Calculated properties

When the (110) surface of zinc-blende HgSe (space group F-43m) (15.5 Å film) is calculated with DFT-PBE, the surface formation energy is 0.14 J/m².